Simulation summary

The complex formed by an oxygen self-interstitial and a zirconium atom occupying an indium lattice site (O<sub>i</sub>–Zr<sub>In</sub>) in cubic indium(III) oxide (charge 0, spin 1/2, on the In site with 6 O at a mean 2.19 Å, about C1 symmetry, nucleus: In with 6 O at 2.10 to 2.23 Å, 2.1 Å from the atom with the most spin) was studied in r2SCAN on HSE06 geometries (remark: this charge is never the stable one; the isotropic part lacks core polarization), where its Fermi contact hyperfine parameter a of ¹¹⁵In equals -59.7 MHz and its ¹¹⁵In dipolar hyperfine coupling T (A∥ = A<sub>iso</sub> + 2T) equals -1.38 MHz.
Within harmonic transition-state theory on rev-vdW-DF2, CFCCHC(CF<sub>2</sub>)O* → CF<sub>2</sub>CCHCCF* + O* on Al/Cu-terminated θ-CuAl<sub>2</sub>(101) (remark: this method missed its lab check on barriers; the surface itself rearranges) is found to have a base-10 logarithm of the forward reaction rate constant in s⁻¹ at 200 °C of 7.6, a base-10 logarithm of the forward reaction rate constant in s⁻¹ at 300 °C of 8.7 and a base-10 logarithm of the forward reaction rate constant in s⁻¹ at 400 °C of 9.4.
The complex formed by an oxygen atom occupying an arsenic lattice site and a beryllium atom occupying a gallium lattice site (OAs–BeGa) in gallium arsenide (charge -1, spin 1/2, about Cs symmetry, nucleus: Ga with 4 As at 2.44 to 2.46 Å, 4.06 Å from the atom with the most spin) was studied in r2SCAN on HSE06 geometries (remark: this charge is never the stable one), where its atomic spin population (Voronoi partitioning) equals 0.027 electrons.
Within PBEsol on r2SCAN+rVV10 geometries, an unsupported 6-cation-layer (111) slab cleaved from ferroelectric o-ZrO<sub>2</sub> (Pca21) (polar axis c, with 1 × (OH⁻ added on the positive face and H⁺ added on the negative face), doped with 2 La for Zr and 1 O vacancy per 46 Å² cell, dopants in the outermost cation layer at the polarization's negative face) (remark: not checked against measurements; includes a lasting rearrangement of the host) is found to have a La dissolution energy from hexagonal-phase La<sub>2</sub>O<sub>3</sub>, with monoclinic ZrO<sub>2</sub> as by-product of -0.719 eV per La.
Within r2SCAN ΔSCF on r2SCAN+rVV10 geometries, a surface Cu atom (bonded to 8 Cu, and to Si and I of the adsorbate; 0.1 Å above the adsorbate-free surface's top heavy atom; one of 2 alike) beside reacted SiH2I2 (split into SiH2 (on Cu) and 2 × I (on Cu)) on bare (100)-oriented copper surface (coverage 0.99 per nm²) (remark: its lab check passed, but had no case like this; other products may be lower) is found to have a BE(Cu 2p3/2) relative to the Fermi edge with single-line experimental calibration of 932.87 eV, a ΔE<sub>B</sub>(Cu 2p3/2) relative to the substrate line of 0.07 eV, an initial-state part of BE(Cu 2p3/2) − BE(substrate Cu 2p3/2) of 0.03 eV and a relaxation contribution to the Cu 2p3/2 chemical shift with respect to the substrate peak of 0.04 eV.
Within PBEsol on HSE06 geometries, an O vacancy (charge +2; 3.6 Å into the amorphous Al2O3 from the interface at the Ga face (0001) of Al0.25Ga0.75N; nearest its centre are Al at 2.1 Å, O at 2.2 Å and Al at 2.2 Å) in a stack of Al<sub>0.25</sub>Ga<sub>0.75</sub>N(0001)–Al<sub>2</sub>O<sub>3</sub> interface structure (remark: atoms' shifts narrowly missed their lab check; one small model of the interface; the glass has partly ordered; includes a wider rearrangement of the stack) is found to have an initial-state Al 2p XPS shift produced by the defect at a single atomic site 2.6 Å from its center of 0.74 eV, a defect-induced O 1s core-level binding energy shift (initial-state approximation, single atom at 2.7 Å from the defect centre, lower-valued of 2 groups there) of 1.00 eV, a defect-induced initial-state O 1s binding-energy shift for one atom 2.7 Å from the defect center (higher-valued of 2 site types at that distance) of 1.28 eV, a defect-induced Al 2p core-level binding energy shift (initial-state approximation, single atom at 2.8 Å from the defect centre, lower-valued of 2 groups there) of 0.53 eV, a defect-induced initial-state Al 2p binding-energy shift for one atom 2.8 Å from the defect center (higher-valued of 2 site types at that distance) of 0.80 eV and an initial-state O 1s XPS shift produced by the defect at a single atomic site 2.9 Å from its center of 0.65 eV.
Within r2SCAN-D4/SMD//B3LYP-D4, hydrolytic cleavage of the indium–arsenic bond of the InAs model compound In(OH)<sub>2</sub>(H<sub>2</sub>O)-AsH<sub>2</sub> by H2O in an aqueous medium (3 further explicit waters, in pure water, hydrolysis) (remark: this method missed its lab check; the metal has fewer neighbors than in many solids, so may react far more easily than its film; the metal may hold too few waters; ωB97M-V's barriers on metals are below measured ones) is found to have a log10(k<sub>Eyring</sub>/s⁻¹) per bond at 25 °C in pure water of -3.5.
POF<sub>3</sub>/Rh(100) was studied in optB88-vdW//rev-vdW-DF2 (remark: the same calculation in rev-vdW-DF2 missed its lab check on binding energies), where its Gibbs free energy change on adsorption (harmonic) at 200 °C and 10 Pa equals 0.40 eV, its Gibbs free energy change on adsorption (harmonic) at 300 °C and 10 Pa equals 0.65 eV and its Gibbs free energy change on adsorption (harmonic) at 400 °C and 10 Pa equals 0.90 eV.
Within RPBE//rev-vdW-DF2, the reaction ScCl3* → ScCl2* + Cl* on Al/Sc-terminated Al3Sc(111) precovered with 8.6 CH3 per nm² (1.16 nm² cell) (remark: the layer rearranges into a higher form than its reference, and a lower one may exist; only an estimate, as no saddle converged) is found to have a transition-state energy relative to the adsorbed reactant of 2.49 eV.
One impact of a neutral 25 eV Ar atom on initially bare W(110) after adding 14.2 F per nm² (incident along the normal, aimed at a point 0.1 Å from the middle of the widest gap between the top atoms, on a line that passes 1.92 Å from F 1.6 Å above the top and 1.74 Å from F 1.2 Å above the top, slab at 0 K, depths below the host's highest atom, negative above it) was studied in r2SCAN molecular dynamics (remark: one trajectory, not a mean), where its instantaneous penetration depth of the projectile at 1.2 fs equals -4.20 Å, its instantaneous penetration depth of the projectile at 7.1 fs equals -3.55 Å, its instantaneous penetration depth of the projectile at 13 fs equals -2.91 Å, its instantaneous penetration depth of the projectile at 19 fs equals -2.28 Å, its instantaneous penetration depth of the projectile at 26.8 fs equals -1.57 Å and its instantaneous penetration depth of the projectile at 32.8 fs equals -1.22 Å.
bond scission in Co(CH<sub>2</sub>CHCH<sub>2</sub>)(CO)<sub>3</sub>* to give Co(CH<sub>2</sub>CHCH<sub>2</sub>)(CO)<sub>2</sub>* and CO* on Si-terminated CoSi<sub>2</sub>(111) with a pre-existing I adlayer of 6.1 atoms per nm² (1.49 nm² cell) was studied in harmonic transition-state theory on RPBE//rev-vdW-DF2 (remark: the barrier may be far too high, as the path may not begin at the reactant's lowest pose; the layer rearranges into a higher form than its reference, and a lower one may exist; the search may have missed a lower arrangement of the layer; no saddle was found on the path; may be too fast, as any rise to the separated fragments isn't counted; the reactant is unbound in this method, so this means little), where its base-10 logarithm of the forward reaction rate constant in s⁻¹ at 200 °C equals -7.9, its base-10 logarithm of the forward reaction rate constant in s⁻¹ at 300 °C equals -4.3 and its base-10 logarithm of the forward reaction rate constant in s⁻¹ at 400 °C equals -1.8.
A C atom (in CO; bonded to O, and to N and Si of the surface) of reacted Mo(CO)6 (split into C5MoO5 (on N and Si) and CO (on N and Si)) on clean β-Si<sub>3</sub>N<sub>4</sub>(0001) surface (coverage 0.67 per nm²) was studied in PBEsol ΔSCF on r2SCAN+rVV10 geometries (remark: its lab check passed, but had no case like this; the surface is metastable, as it has a lower form; other products may be lower; less sure, as electrons probably drifted into a level that the hole pulls down), where its C 1s core ionization energy (relative to the vacuum level of the surface with no adsorbate, calibrated using one experimental peak) equals 292.67 eV.